Q: What does RPBE//r2SCAN+rVV10 give for the etch step (*O)2SiF2 + HF(g) → (*O)SiF3 + *OH (HF breaking the Si-O back bond; once the site has reacted with 1 HF) on non-crystalline SiO2 with free OH at an areal density of 1.4 nm⁻² (cleavage of the 1.59 Å bond of the Si initially coordinated by F at 1.58 and 1.58 Å and O at 1.59 and 1.61 Å, cell area 1.45 nm²) (remark: not checked against measurements; one patch of a glass that a learned potential made; one site of one small amorphous model; the surface is metastable, as it has a lower form)?
A: The adsorption energy of the pre-reaction complex (negative if exothermic) is 0.05 eV.